{"formula": "CdZnBe2Se4", "sg": "Pc", "xc": "HSE06", "remark": "doubtful: it includes the strain energy of another functional's geometry", "energy of mixing from BeZnSe2 and BeCdSe2 in the Pna21 structure [meV/atom]": 5.488}